Calculated properties

1. Ag2GaSe2I (space group Cc): r2SCAN with spin-orbit coupling Rashba coefficient of the conduction edge in r2SCAN 0.15 eV Å, share of the conduction edge's spins on one axis in r2SCAN 51 %, overall share of the conduction edge's spins on one axis in r2SCAN 51 %, valley splitting of the valence edge in r2SCAN 0.000 meV